Relaxed structures from a DFT study of interstitial H at the perfect screw dislocation in ZnTe (F-43m)

They can include metastable forms and reference structures, such as a clean host or a free molecule. Learned potentials proposed many of the starting structures, and made any amorphous part.

The defect in the dipole's cell (HTe288Zn288, net moment 1 μB), relaxed in r2SCAN:
577
Lattice="22.9788 -21.1906 2.1604 22.2197 21.1906 -2.162 0 0 17.2967" pbc="T T T"
Zn 32.447 11.059 -1.027
Te 14.894 10.079 -0.861
Te 29.928 10.229 -0.798
Zn 14.909 7.428 -0.745
Zn 17.393 10.961 -0.689
Te 17.39 13.607 -0.688
Zn 27.393 14.6 -0.669
Te 19.93 6.577 -0.557
Te 27.433 6.688 -0.586
Te 22.411 10.142 -0.597
Zn 24.901 11.053 -0.629
Te 24.897 13.701 -0.579
Zn 19.878 14.515 -0.569
Zn 22.415 7.494 -0.525
Zn 19.954 3.93 -0.367
Zn 27.432 4.051 -0.412
Te 19.857 17.162 -0.427
Zn 22.337 18.081 -0.387
Te 24.971 3.109 -0.307
Te 22.246 20.723 -0.108
Zn 25.057 0.475 0.036
Te 22.608 -0.468 0.058
Te 29.983 -0.41 0.121
Zn 17.652 0.375 0.063
Te 15.209 -0.555 0.158
Zn 22.706 -3.11 0.344
Te 6.109 3.154 0.335
Te 27.74 -3.943 0.459
Zn 38.793 3.889 0.461
Zn 15.23 -3.171 0.561
Zn 30.243 -3.073 0.561
Zn 8.558 4.097 0.639
Te 36.307 2.96 0.673
Te 8.596 6.719 0.768
Te 32.824 -7.499 0.886
Zn 12.745 -6.665 0.962
Te 12.741 -4.035 0.97
Zn 33.731 7.508 0.988
Te 11.117 10.136 1.04
Zn 11.129 7.486 1.14
Te 33.714 10.154 1.093
Te 10.222 -7.484 1.248
Zn 35.346 -6.692 1.18
Te 35.356 -4.045 1.172
Te 31.195 6.736 1.342
Zn 13.635 10.962 1.271
Te 13.689 2.942 1.421
Zn 31.144 4.117 1.435
Zn 28.663 11.097 1.39
Zn 7.663 -3.081 1.541
Te 16.164 6.529 1.457
Te 18.652 10.089 1.491
Te 26.168 10.196 1.525
Te 28.667 13.743 1.465
Zn 16.131 14.473 1.464
Zn 37.852 -3.185 1.577
Zn 16.174 3.867 1.647
Te 23.683 6.632 1.649
Zn 18.656 7.438 1.581
Zn 26.166 7.552 1.579
Zn 21.143 10.999 1.561
Te 21.139 13.649 1.591
Zn 23.628 14.56 1.598
Te 5.15 -3.938 1.66
Te 21.235 3.058 1.832
Te 28.703 3.167 1.764
Zn 23.704 3.988 1.833
Te 23.602 17.208 1.751
Te 37.822 -0.551 1.945
H 34.381 -0.375 1.885
Te 7.423 -0.413 1.962
Zn 40.276 0.395 2.073
Zn 2.482 0.471 2.064
Te 26.306 -0.428 2.238
Zn 13.82 0.314 2.22
Zn 21.358 0.423 2.192
Zn 28.729 0.554 2.224
Te 18.907 -0.512 2.25
Te 21.622 -18.132 2.441
Zn 24.093 -17.204 2.437
Zn 9.686 0.693 2.439
Te 23.976 -3.984 2.532
Zn 18.966 -3.153 2.54
Zn 4.842 4.039 2.511
Te 24.064 -14.562 2.627
Zn 26.457 -3.072 2.578
Te 40.09 3.015 2.565
Zn 19.04 -13.743 2.7
Zn 26.547 -13.648 2.694
Zn 21.523 -10.188 2.721
Te 21.516 -7.54 2.695
Zn 24.004 -6.632 2.685
Te 16.492 -4.064 2.714
Te 16.546 -14.646 2.827
Te 19.032 -11.095 2.795
Te 26.544 -11.003 2.755
Te 29.037 -7.463 2.821
Zn 16.504 -6.701 2.824
Te 31.547 -3.953 2.817
Te 9.868 3.253 2.831
Zn 29.039 -10.11 2.893
Zn 35.087 3.949 2.94
Zn 14.011 -10.204 3.021
Zn 31.55 -6.617 3.005
Te 14.004 -7.563 3.089
Te 34.997 6.593 3.097
Zn 11.5 -3.088 3.163
Zn 34.088 -3.348 3.34
Zn 32.447 11.057 3.297
Te 36.61 -7.585 3.372
Te 11.642 -0.498 3.441
Te 12.394 6.574 3.358
Zn 8.961 -6.574 3.457
Te 34.298 -0.648 3.548
Zn 12.441 3.922 3.471
Zn 29.919 7.586 3.533
Te 14.893 10.076 3.467
Te 29.929 10.223 3.527
Te 8.97 -3.917 3.631
Te 32.495 3.277 3.558
Zn 14.909 7.427 3.581
Zn 17.392 10.959 3.637
Te 17.39 13.606 3.639
Te 39.106 -4.074 3.738
Te 27.433 6.684 3.739
Te 22.409 10.142 3.728
Zn 24.899 11.053 3.697
Te 24.896 13.701 3.745
Zn 27.392 14.601 3.656
Te 19.929 6.578 3.768
Zn 22.414 7.494 3.8
Zn 19.878 14.515 3.756
Zn 41.583 -3.151 3.91
Zn 3.868 -3.073 3.863
Te 17.48 3.001 3.872
Zn 27.434 4.048 3.917
Te 19.857 17.161 3.901
Zn 22.336 18.082 3.939
Zn 32.18 0.781 3.967
Te 24.973 3.108 4.018
Zn 19.954 3.931 3.958
Te 41.524 -0.51 4.202
Te 3.733 -0.427 4.189
Zn 36.719 0.428 4.211
Zn 43.979 0.426 4.246
Zn 6.169 0.54 4.18
Te 22.247 20.724 4.219
Te 22.612 -0.467 4.385
Te 29.997 -0.43 4.437
Zn 17.651 0.375 4.388
Zn 25.063 0.474 4.368
Te 15.208 -0.555 4.482
Te 25.358 -18.085 4.575
Zn 20.35 -17.254 4.641
Te 20.23 -4.028 4.714
Zn 22.707 -3.109 4.669
Te 6.108 3.154 4.659
Te 20.313 -14.608 4.837
Zn 22.799 -13.695 4.802
Te 27.746 -3.941 4.783
Zn 38.801 3.895 4.795
Te 27.813 -14.514 4.858
Te 22.79 -11.048 4.879
Zn 25.28 -10.141 4.909
Te 25.274 -7.492 4.863
Zn 20.253 -6.673 4.855
Zn 15.23 -3.171 4.885
Zn 30.262 -3.104 4.922
Zn 15.292 -13.744 5.032
Zn 17.772 -10.219 4.974
Te 17.765 -7.576 4.974
Zn 27.768 -6.596 4.955
Te 36.317 2.968 5.011
Zn 8.558 4.097 4.963
Zn 30.299 -13.615 5.066
Te 30.306 -10.978 5.081
Te 8.595 6.718 5.093
Te 15.271 -11.098 5.151
Te 32.822 -7.512 5.215
Zn 32.826 -10.161 5.322
Zn 12.745 -6.666 5.286
Te 12.741 -4.036 5.294
Zn 33.729 7.506 5.317
Te 11.116 10.133 5.367
Te 33.713 10.151 5.417
Zn 35.354 -6.74 5.519
Te 35.366 -4.109 5.543
Zn 11.128 7.485 5.466
Te 10.222 -7.485 5.572
Zn 13.636 10.955 5.605
Te 13.689 2.942 5.745
Te 31.199 6.712 5.663
Zn 28.663 11.095 5.713
Zn 31.158 4.088 5.79
Te 16.163 6.529 5.783
Te 18.651 10.089 5.817
Te 26.168 10.194 5.849
Te 28.667 13.742 5.789
Zn 16.133 14.474 5.794
Zn 37.857 -3.19 5.891
Zn 7.662 -3.081 5.865
Zn 18.655 7.438 5.906
Zn 26.166 7.549 5.904
Zn 21.142 11 5.886
Te 21.138 13.649 5.916
Zn 23.627 14.56 5.923
Te 5.149 -3.938 5.985
Zn 16.173 3.867 5.972
Te 23.683 6.631 5.973
Te 28.708 3.151 6.084
Te 23.601 17.209 6.077
Te 21.235 3.058 6.155
Zn 23.705 3.987 6.157
Te 37.874 -0.578 6.321
Te 7.422 -0.413 6.287
Zn 40.304 0.38 6.409
Zn 2.482 0.472 6.389
Zn 13.819 0.314 6.544
Zn 21.359 0.423 6.517
Te 18.907 -0.512 6.574
Te 26.325 -0.429 6.563
Zn 28.761 0.538 6.568
Te 21.624 -18.131 6.768
Zn 24.094 -17.203 6.762
Zn 9.685 0.693 6.764
Zn 4.843 4.041 6.835
Te 23.978 -3.983 6.855
Zn 18.966 -3.153 6.864
Zn 26.461 -3.074 6.905
Te 40.091 3.004 6.894
Te 24.065 -14.56 6.952
Zn 19.044 -13.741 7.025
Zn 26.549 -13.645 7.019
Zn 21.524 -10.187 7.046
Te 21.517 -7.539 7.02
Zn 24.004 -6.631 7.01
Te 16.492 -4.064 7.038
Te 19.033 -11.093 7.119
Te 26.547 -11.001 7.079
Te 29.044 -7.456 7.145
Zn 16.503 -6.701 7.148
Te 31.571 -3.938 7.148
Te 16.55 -14.642 7.155
Zn 29.041 -10.103 7.217
Te 9.869 3.253 7.155
Zn 14.01 -10.206 7.347
Zn 31.557 -6.597 7.33
Te 34.253 -0.533 7.331
Zn 35.031 3.952 7.305
Te 14.004 -7.565 7.413
Te 34.993 6.599 7.426
Zn 11.5 -3.089 7.487
Zn 34.093 -3.122 7.648
Zn 32.445 11.057 7.621
Te 36.614 -7.596 7.714
Te 12.394 6.574 7.684
Zn 8.96 -6.574 7.78
Te 11.641 -0.498 7.765
Zn 12.441 3.921 7.797
Te 14.895 10.075 7.799
Te 29.929 10.217 7.847
Te 32.469 3.244 7.918
Zn 14.909 7.426 7.909
Zn 29.922 7.578 7.852
Te 8.97 -3.918 7.955
Zn 17.393 10.96 7.964
Zn 24.9 11.053 8.02
Te 17.39 13.606 7.969
Zn 27.392 14.601 7.979
Te 39.1 -4.078 8.069
Te 19.929 6.578 8.091
Te 27.435 6.678 8.059
Zn 22.414 7.494 8.124
Te 22.41 10.142 8.052
Te 24.897 13.701 8.069
Zn 19.877 14.514 8.083
Zn 41.574 -3.156 8.238
Zn 3.867 -3.072 8.188
Te 17.48 3.001 8.196
Zn 27.438 4.04 8.238
Te 19.855 17.159 8.228
Zn 32.284 0.685 8.297
Te 24.974 3.106 8.34
Zn 19.953 3.93 8.281
Zn 22.333 18.081 8.265
Te 41.535 -0.516 8.542
Te 3.733 -0.426 8.514
Zn 36.442 0.338 8.534
Zn 6.169 0.541 8.505
Zn 43.985 0.426 8.579
Te 22.25 20.723 8.55
Te 22.616 -0.467 8.707
Zn 17.65 0.375 8.711
Zn 25.07 0.471 8.689
Te 15.207 -0.556 8.806
Te 30.024 -0.419 8.78
Te 25.359 -18.084 8.9
Zn 20.346 -17.255 8.968
Te 20.231 -4.028 9.038
Zn 22.708 -3.109 8.992
Te 6.109 3.155 8.983
Zn 22.798 -13.695 9.127
Te 27.746 -3.942 9.106
Zn 38.774 3.874 9.117
Te 20.313 -14.61 9.163
Te 27.814 -14.512 9.183
Te 22.79 -11.049 9.204
Zn 25.279 -10.14 9.233
Te 25.275 -7.492 9.187
Zn 20.253 -6.673 9.179
Zn 15.229 -3.171 9.209
Zn 30.257 -3.083 9.232
Zn 17.771 -10.22 9.299
Te 17.765 -7.576 9.299
Zn 27.768 -6.594 9.277
Te 36.291 2.947 9.342
Zn 8.558 4.1 9.287
Zn 15.289 -13.745 9.36
Zn 30.301 -13.61 9.39
Te 30.308 -10.972 9.404
Te 8.596 6.722 9.417
Te 15.271 -11.098 9.476
Te 32.823 -7.499 9.537
Zn 32.828 -10.149 9.644
Zn 12.744 -6.667 9.611
Te 12.74 -4.036 9.618
Zn 33.724 7.512 9.641
Te 11.117 10.14 9.689
Te 33.711 10.157 9.742
Zn 35.344 -6.68 9.828
Te 35.344 -4.047 9.833
Zn 11.129 7.491 9.789
Te 10.221 -7.486 9.896
Zn 13.632 10.977 9.924
Te 31.195 6.721 9.99
Zn 28.664 11.095 10.033
Te 13.69 2.942 10.07
Zn 31.15 4.097 10.108
Te 16.164 6.528 10.109
Te 18.654 10.088 10.142
Te 28.668 13.741 10.11
Zn 16.125 14.487 10.116
Zn 37.835 -3.171 10.216
Zn 7.662 -3.081 10.189
Zn 18.656 7.437 10.231
Zn 26.167 7.548 10.224
Te 26.169 10.193 10.171
Zn 21.144 10.999 10.211
Te 21.14 13.648 10.242
Zn 23.628 14.559 10.247
Te 5.15 -3.938 10.309
Zn 16.174 3.866 10.297
Te 23.684 6.63 10.295
Te 28.701 3.155 10.414
Te 23.602 17.208 10.401
Te 21.234 3.057 10.478
Zn 23.704 3.986 10.478
Te 37.814 -0.557 10.607
Te 7.423 -0.412 10.611
Zn 40.255 0.379 10.716
Zn 2.483 0.472 10.717
Zn 21.358 0.423 10.837
Te 18.906 -0.513 10.896
Te 26.325 -0.428 10.886
Zn 13.819 0.314 10.868
Zn 28.761 0.541 10.885
Te 21.624 -18.132 11.094
Zn 24.094 -17.202 11.087
Zn 9.686 0.695 11.088
Te 23.977 -3.984 11.179
Zn 18.966 -3.153 11.187
Zn 26.459 -3.072 11.225
Te 40.083 3.005 11.215
Zn 4.843 4.041 11.159
Te 24.066 -14.559 11.277
Zn 19.036 -13.747 11.349
Zn 26.549 -13.644 11.343
Te 21.516 -7.541 11.344
Zn 24.004 -6.632 11.333
Te 19.031 -11.098 11.443
Te 26.548 -10.999 11.403
Zn 21.521 -10.189 11.37
Te 16.491 -4.064 11.362
Te 16.544 -14.655 11.478
Zn 29.042 -10.1 11.541
Te 29.045 -7.453 11.468
Zn 16.503 -6.701 11.472
Te 31.568 -3.926 11.466
Te 9.869 3.254 11.479
Zn 31.556 -6.582 11.649
Zn 35.031 3.944 11.609
Zn 14.009 -10.204 11.671
Te 14.004 -7.563 11.737
Te 34.23 -0.5 11.685
Te 34.99 6.594 11.745
Zn 11.5 -3.088 11.811
Zn 32.445 11.062 11.946
Te 36.604 -7.57 12.025
Zn 34.088 -3.088 11.954
Te 12.395 6.577 12.006
Zn 8.96 -6.574 12.104
Te 11.641 -0.498 12.089
Zn 12.442 3.924 12.12
Te 14.892 10.083 12.116
Te 32.462 3.261 12.24
Zn 14.908 7.432 12.23
Zn 29.918 7.59 12.173
Te 29.927 10.227 12.171
Te 8.97 -3.917 12.278
Zn 17.392 10.964 12.286
Zn 24.902 11.052 12.343
Te 17.388 13.61 12.288
Zn 27.393 14.6 12.302
Te 39.09 -4.064 12.391
Te 19.931 6.577 12.416
Te 27.432 6.684 12.384
Zn 22.416 7.493 12.447
Te 22.412 10.14 12.376
Te 24.899 13.7 12.393
Zn 19.876 14.516 12.405
Zn 3.868 -3.073 12.512
Te 17.482 3 12.521
Te 19.853 17.163 12.548
Zn 41.567 -3.151 12.561
Zn 19.955 3.93 12.605
Zn 27.43 4.047 12.56
Zn 22.332 18.081 12.587
Zn 32.267 0.708 12.653
Te 24.969 3.107 12.664
Te 3.735 -0.427 12.841
Zn 36.429 0.338 12.849
Zn 6.17 0.541 12.83
Te 41.511 -0.51 12.852
Zn 43.967 0.424 12.899
Te 22.241 20.723 12.869
Te 22.61 -0.468 13.028
Zn 17.651 0.375 13.035
Zn 25.061 0.472 13.006
Te 15.208 -0.555 13.13
Te 30.008 -0.41 13.109
Te 25.359 -18.084 13.225
Zn 20.339 -17.258 13.29
Zn 22.705 -3.11 13.315
Te 6.11 3.155 13.307
Te 20.229 -4.029 13.362
Te 27.743 -3.941 13.43
Zn 38.773 3.879 13.437
Te 20.31 -14.611 13.486
Te 27.815 -14.511 13.507
Zn 22.796 -13.696 13.45
Te 22.789 -11.05 13.527
Te 25.274 -7.492 13.511
Zn 20.252 -6.674 13.503
Zn 15.23 -3.171 13.533
Zn 30.249 -3.073 13.542
Zn 17.77 -10.221 13.622
Zn 25.279 -10.14 13.556
Te 17.764 -7.577 13.622
Zn 27.767 -6.593 13.6
Zn 8.559 4.1 13.611
Zn 15.285 -13.748 13.679
Zn 30.301 -13.609 13.714
Te 30.309 -10.971 13.728
Te 36.29 2.952 13.656
Te 8.597 6.722 13.74
Te 15.27 -11.1 13.799
Te 32.822 -7.494 13.858
Zn 12.744 -6.665 13.935
Te 12.741 -4.035 13.942
Zn 32.828 -10.145 13.967
Zn 33.726 7.511 13.96
Te 11.117 10.141 14.011
Zn 35.34 -6.667 14.149
Zn 11.129 7.491 14.112
Te 33.713 10.157 14.065
Te 10.221 -7.482 14.221
Te 35.335 -4.031 14.154
Zn 13.632 10.976 14.245
Te 31.191 6.74 14.312
Te 13.69 2.943 14.393
Zn 31.141 4.121 14.415
Te 16.164 6.53 14.43
Zn 28.664 11.098 14.36
Te 28.668 13.744 14.436
Zn 16.127 14.484 14.438
Zn 37.826 -3.171 14.542
Zn 7.663 -3.081 14.513
Zn 26.167 7.551 14.549
Te 18.654 10.089 14.463
Te 26.169 10.195 14.497
Zn 21.144 10.999 14.534
Te 5.151 -3.939 14.632
Zn 16.174 3.867 14.619
Te 23.684 6.631 14.621
Zn 18.657 7.438 14.553
Te 21.14 13.649 14.563
Zn 23.629 14.559 14.57
Te 28.697 3.166 14.735
Te 23.603 17.208 14.723
Te 21.235 3.057 14.804
Zn 23.704 3.987 14.804
Te 37.808 -0.548 14.926
Te 7.425 -0.413 14.935
Zn 40.256 0.385 15.038
Zn 2.478 0.471 15.039
Te 18.906 -0.513 15.221
Te 26.306 -0.429 15.207
Zn 13.82 0.315 15.192
Zn 21.358 0.423 15.161
Zn 28.731 0.553 15.198
Te 21.621 -18.132 15.415
Zn 24.092 -17.204 15.41
Zn 9.688 0.694 15.411
Te 23.974 -3.985 15.503
Zn 18.966 -3.153 15.512
Zn 26.456 -3.072 15.548
Te 40.085 3.01 15.535
Zn 4.843 4.04 15.483
Te 24.065 -14.561 15.6
Zn 19.036 -13.747 15.672
Zn 26.548 -13.646 15.667
Te 26.547 -11.001 15.727
Zn 21.521 -10.19 15.693
Te 21.515 -7.542 15.667
Zn 24.002 -6.633 15.657
Te 16.492 -4.064 15.686
Te 16.543 -14.652 15.8
Te 19.03 -11.097 15.767
Te 29.042 -7.455 15.793
Zn 16.503 -6.701 15.796
Te 31.556 -3.931 15.785
Te 9.869 3.254 15.803
Zn 29.041 -10.102 15.865
Zn 35.045 3.945 15.915
Zn 14.01 -10.204 15.994
Zn 31.554 -6.591 15.972
Te 14.004 -7.563 16.061
Zn 11.501 -3.087 16.136
Te 34.992 6.595 16.067
Te 34.223 -0.514 16.17
Te 36.604 -7.568 16.343
Zn 34.066 -3.114 16.276
Te 12.395 6.576 16.329
Zn 8.961 -6.572 16.429
Te 11.642 -0.497 16.414
Zn 12.442 3.923 16.443
Te 32.462 3.285 16.543
Zn 29.918 7.594 16.501
Te 8.971 -3.916 16.604
Te 39.094 -4.064 16.71
Zn 3.869 -3.073 16.835
Te 17.481 3 16.844
Zn 41.572 -3.15 16.883
Zn 32.204 0.752 16.928
Zn 36.498 0.37 17.145
Te 41.508 -0.508 17.175
Te 3.734 -0.428 17.161
Zn 43.967 0.424 17.222
Zn 6.17 0.54 17.152
Te 25.358 -18.085 17.548
Zn 20.343 -17.255 17.612
Te 20.23 -4.029 17.687
Te 20.311 -14.61 17.809
Te 27.815 -14.513 17.83
Zn 22.797 -13.696 17.774
Te 25.272 -7.493 17.835
Zn 20.252 -6.673 17.827
Te 22.788 -11.05 17.851
Zn 17.771 -10.22 17.946
Zn 25.278 -10.142 17.88
Te 17.765 -7.577 17.946
Zn 27.766 -6.597 17.924
Zn 15.287 -13.746 18.001
Zn 30.301 -13.611 18.038
Te 15.27 -11.099 18.122
Te 30.309 -10.973 18.052
Zn 32.829 -10.151 18.291
